Simulation summary

r²SCAN+rVV10 gives MgLiFrS2 [I-4m2] a m_e* (DOS) of 0.48 m_e, an electron effective density of states (Nc) at 300 K of 8.4e+18 cm^-3, an energy separation to the next conduction band of 0.67 eV, an effective hole mass of 2.9 m_e, a hole DOS mass m_dh of 7.2 m_e and an effective density of states for holes at T = 300 K of 4.9e+20 cm^-3.

r²SCAN predicts that Np2Na3KS6 [C2/m] has a m_e* (DOS) of 19 m_e, an electron effective density of states (Nc) at 300 K of 2e+21 cm^-3, an energy of the next same-spin conduction band above the lowest conduction band of 0.08 eV, an effective hole mass of 4.4 m_e, a hole DOS mass m_dh of 6.6 m_e and an effective density of states for holes at T = 300 K of 4.2e+20 cm^-3.

r²SCAN predicts that SnPtTh [F-43m] has a m_e* (DOS) of 1.7 m_e, an electron effective density of states (Nc) at 300 K of 5.8e+19 cm^-3, an energy separation to the next conduction band of 0.57 eV, an effective hole mass of 0.52 m_e, a hole DOS mass m_dh of 1.7 m_e and an effective density of states for holes at T = 300 K of 5.4e+19 cm^-3.

r²SCAN predicts that Ti8K2O17 [C2/m] has a m_e* (DOS) of 15 m_e, an electron effective density of states (Nc) at 300 K of 1.4e+21 cm^-3, an energy separation to the next conduction band of 0.02 eV, an effective hole mass of 6.8 m_e, a hole DOS mass m_dh of 7.6 m_e and an effective density of states for holes at T = 300 K of 5.2e+20 cm^-3.

r²SCAN+U predicts that Zn5Co19O32 [R3m] has a m_e* (DOS) of 2.4 m_e, an electron effective density of states (Nc) at 300 K of 9.5e+19 cm^-3, an energy of the next same-spin conduction band above the lowest conduction band of 0.01 eV, an effective hole mass of 26 m_e, a hole DOS mass m_dh of 14 m_e and an effective density of states for holes at T = 300 K of 1.3e+21 cm^-3.

r²SCAN+rVV10 gives BaYAgSe2S [Cmcm] a m_e* (DOS) of 0.66 m_e, an electron effective density of states (Nc) at 300 K of 1.3e+19 cm^-3, an energy separation to the next conduction band of 0.36 eV, an effective hole mass of 0.68 m_e, a hole DOS mass m_dh of 0.72 m_e and an effective density of states for holes at T = 300 K of 1.5e+19 cm^-3.

r²SCAN+rVV10 gives PrRbSeS [R3m] a m_e* (DOS) of 1.4 m_e, an electron effective density of states (Nc) at 300 K of 4e+19 cm^-3, an energy separation to the next conduction band of 2.32 eV, an effective hole mass of 0.87 m_e, a hole DOS mass m_dh of 1.7 m_e and an effective density of states for holes at T = 300 K of 5.5e+19 cm^-3.

r²SCAN+rVV10 predicts that BeTlCl3 [C2/m] has a m_e* (DOS) of 0.57 m_e, an electron effective density of states (Nc) at 300 K of 1.1e+19 cm^-3, an energy separation to the next conduction band of 0.54 eV, an effective hole mass of 2.0 m_e, a hole DOS mass m_dh of 2.6 m_e and an effective density of states for holes at T = 300 K of 1e+20 cm^-3.

r²SCAN gives V4ZnCu3O14 [P1] a m_e* (DOS) of 3.4 m_e, an electron effective density of states (Nc) at 300 K of 1.6e+20 cm^-3, an energy of the next same-spin conduction band above the lowest conduction band of 0.07 eV, an energy separation to the opposite-spin conduction band minimum of 0.07 eV, an effective hole mass of 7.5 m_e and a hole DOS mass m_dh of 5.3 m_e.

r²SCAN+U gives FeCoMg14O16 [P4/mmm] a m_e* (DOS) of 20 m_e, an electron effective density of states (Nc) at 300 K of 2.3e+21 cm^-3, an energy of the next same-spin conduction band above the lowest conduction band of 0.92 eV, a hole DOS mass m_dh of 23 m_e, an effective density of states for holes at T = 300 K of 2.7e+21 cm^-3 and a separation of the two highest valence bands in the VBM spin channel of 0.90 eV.

r²SCAN predicts that BaSiB2O6 [R-3] has a m_e* (DOS) of 1.8 m_e, an electron effective density of states (Nc) at 300 K of 6.2e+19 cm^-3, an energy separation to the next conduction band of 0.15 eV, an effective hole mass of 3.6 m_e, a hole DOS mass m_dh of 4.4 m_e and an effective density of states for holes at T = 300 K of 2.3e+20 cm^-3.

r²SCAN+rVV10 gives VHTe2 [R3m] a m_e* (DOS) of 2.6 m_e, an electron effective density of states (Nc) at 300 K of 1e+20 cm^-3, an energy separation to the next conduction band of 0.55 eV, an effective hole mass of 0.76 m_e, a hole DOS mass m_dh of 2.7 m_e and an effective density of states for holes at T = 300 K of 1.1e+20 cm^-3.

r²SCAN predicts that KYO2 [R-3m] has a m_e* (DOS) of 1.6 m_e, an electron effective density of states (Nc) at 300 K of 4.9e+19 cm^-3, an energy separation to the next conduction band of 2.41 eV, an effective hole mass of 2.3 m_e, a hole DOS mass m_dh of 5.1 m_e and an effective density of states for holes at T = 300 K of 2.9e+20 cm^-3.

r²SCAN+rVV10 gives C4H10N16O8 [P-1] a m_e* (DOS) of 7.1 m_e, an electron effective density of states (Nc) at 300 K of 4.7e+20 cm^-3, an energy separation to the next conduction band of 0.35 eV, an effective hole mass of 13 m_e, a hole DOS mass m_dh of 9.8 m_e and an effective density of states for holes at T = 300 K of 7.7e+20 cm^-3.

r²SCAN+rVV10 predicts that C14H14Cl4O [P-1] has a m_e* (DOS) of 4.8 m_e, an electron effective density of states (Nc) at 300 K of 2.7e+20 cm^-3, an energy separation to the next conduction band of 0.00 eV, an effective hole mass of 12 m_e, a hole DOS mass m_dh of 8.4 m_e and an effective density of states for holes at T = 300 K of 6.1e+20 cm^-3.

r²SCAN+rVV10 gives C11H16Cl3N3OV [P2_1] a m_e* (DOS) of 8.5 m_e, an electron effective density of states (Nc) at 300 K of 6.2e+20 cm^-3, an energy of the next same-spin conduction band above the lowest conduction band of 0.00 eV, an energy separation to the opposite-spin conduction band minimum of 0.36 eV, an effective hole mass of 27 m_e and a hole DOS mass m_dh of 11 m_e.

r²SCAN predicts that MnCs3O3 [P-1] has a m_e* (DOS) of 2.7 m_e, an electron effective density of states (Nc) at 300 K of 1.1e+20 cm^-3, an energy of the next same-spin conduction band above the lowest conduction band of 0.09 eV, an effective hole mass of 17 m_e, a hole DOS mass m_dh of 12 m_e and an effective density of states for holes at T = 300 K of 1e+21 cm^-3.

r²SCAN+rVV10 gives ReLiO2F4 [P-42_1m] a m_e* (DOS) of 23 m_e, an electron effective density of states (Nc) at 300 K of 2.8e+21 cm^-3, an energy separation to the next conduction band of 0.00 eV, a hole DOS mass m_dh of 40 m_e, an effective density of states for holes at T = 300 K of 6.5e+21 cm^-3 and a valence-band separation E_v1 − E_v2 of 0.00 eV.

r²SCAN predicts that AlAgGeO4 [I-4] has a m_e* (DOS) of 0.41 m_e, an electron effective density of states (Nc) at 300 K of 6.5e+18 cm^-3, an energy separation to the next conduction band of 4.73 eV, an effective hole mass of 4.5 m_e, a hole DOS mass m_dh of 15 m_e and an effective density of states for holes at T = 300 K of 1.4e+21 cm^-3.

r²SCAN+rVV10 predicts that Tl2Cs3Cl9 [R-3c] has a m_e* (DOS) of 0.67 m_e, an electron effective density of states (Nc) at 300 K of 1.4e+19 cm^-3, an energy separation to the next conduction band of 0.24 eV, an effective hole mass of 2.2 m_e, a hole DOS mass m_dh of 7.1 m_e and an effective density of states for holes at T = 300 K of 4.8e+20 cm^-3.

r²SCAN predicts that Ba2TlO3Br [P4/nmm] has a m_e* (DOS) of 0.31 m_e, an electron effective density of states (Nc) at 300 K of 4.4e+18 cm^-3, an energy separation to the next conduction band of 0.18 eV, an effective hole mass of 0.78 m_e, a hole DOS mass m_dh of 2.0 m_e and an effective density of states for holes at T = 300 K of 7.1e+19 cm^-3.

r²SCAN predicts that BaAg(SeO3)2 [C2/c] has a m_e* (DOS) of 9.3 m_e, an electron effective density of states (Nc) at 300 K of 7.1e+20 cm^-3, an energy of the next same-spin conduction band above the lowest conduction band of 3.51 eV, an effective hole mass of 2.9 m_e, a hole DOS mass m_dh of 3.9 m_e and an effective density of states for holes at T = 300 K of 2e+20 cm^-3.

r²SCAN+rVV10 predicts that SrIn2P2 [P63/mmc] has a m_e* (DOS) of 0.11 m_e, an electron effective density of states (Nc) at 300 K of 9.6e+17 cm^-3, an energy separation to the next conduction band of 0.66 eV, an effective hole mass of 0.19 m_e, a hole DOS mass m_dh of 0.30 m_e and an effective density of states for holes at T = 300 K of 4.1e+18 cm^-3.

r²SCAN+U gives KFe2Al3Si2O12H2 [P1] a m_e* (DOS) of 0.68 m_e, an electron effective density of states (Nc) at 300 K of 1.4e+19 cm^-3, an energy of the next same-spin conduction band above the lowest conduction band of 0.12 eV, a hole DOS mass m_dh of 27 m_e, an effective density of states for holes at T = 300 K of 3.4e+21 cm^-3 and a separation of the two highest valence bands in the VBM spin channel of 0.04 eV.

r²SCAN+rVV10 predicts that Ac2PmTl3Se6 [C2/m] has a m_e* (DOS) of 1.9 m_e, an electron effective density of states (Nc) at 300 K of 6.5e+19 cm^-3, an energy separation to the next conduction band of 0.07 eV, an effective hole mass of 0.34 m_e, a hole DOS mass m_dh of 0.34 m_e and an effective density of states for holes at T = 300 K of 4.9e+18 cm^-3.

r²SCAN+rVV10 gives Cs3Cd2Cl7 [I4/mmm] a m_e* (DOS) of 0.54 m_e, an electron effective density of states (Nc) at 300 K of 1e+19 cm^-3, an energy separation to the next conduction band of 1.13 eV, an effective hole mass of 1.9 m_e, a hole DOS mass m_dh of 7.4 m_e and an effective density of states for holes at T = 300 K of 5e+20 cm^-3.

r²SCAN gives NbBaF7 [P2_1/m] a m_e* (DOS) of 19 m_e, an electron effective density of states (Nc) at 300 K of 2.1e+21 cm^-3, an energy separation to the next conduction band of 0.00 eV, an effective hole mass of 8.9 m_e, a hole DOS mass m_dh of 8.0 m_e and an effective density of states for holes at T = 300 K of 5.6e+20 cm^-3.

r²SCAN+U predicts that Na2LiCeBr6 [P21/c] has a m_e* (DOS) of 30 m_e, an electron effective density of states (Nc) at 300 K of 4.2e+21 cm^-3, an energy of the next same-spin conduction band above the lowest conduction band of 0.00 eV, an energy separation to the opposite-spin conduction band minimum of 0.86 eV, a hole DOS mass m_dh of 25 m_e and an effective density of states for holes at T = 300 K of 3.2e+21 cm^-3.

r²SCAN gives α-BaSnP2O8 a m_e* (DOS) of 0.67 m_e, an electron effective density of states (Nc) at 300 K of 1.4e+19 cm^-3, an energy separation to the next conduction band of 2.02 eV, an effective hole mass of 2.6 m_e, a hole DOS mass m_dh of 3.7 m_e and an effective density of states for holes at T = 300 K of 1.8e+20 cm^-3.

r²SCAN gives NaH3As2O7 [C2/m] a m_e* (DOS) of 0.54 m_e, an electron effective density of states (Nc) at 300 K of 9.9e+18 cm^-3, an energy separation to the next conduction band of 1.56 eV, an effective hole mass of 6.0 m_e, a hole DOS mass m_dh of 5.8 m_e and an effective density of states for holes at T = 300 K of 3.5e+20 cm^-3.

r²SCAN+rVV10 predicts that Fr2Rb2CdSb2 [R-3m] has a m_e* (DOS) of 0.24 m_e, an electron effective density of states (Nc) at 300 K of 3e+18 cm^-3, an energy separation to the next conduction band of 1.41 eV, an effective hole mass of 1.3 m_e, a hole DOS mass m_dh of 2.9 m_e and an effective density of states for holes at T = 300 K of 1.2e+20 cm^-3.

r²SCAN gives Bi6ZnO15P2 [C2] a m_e* (DOS) of 1.0 m_e, an electron effective density of states (Nc) at 300 K of 2.6e+19 cm^-3, an energy separation to the next conduction band of 0.38 eV, an effective hole mass of 7.5 m_e, a hole DOS mass m_dh of 6.9 m_e and an effective density of states for holes at T = 300 K of 4.6e+20 cm^-3.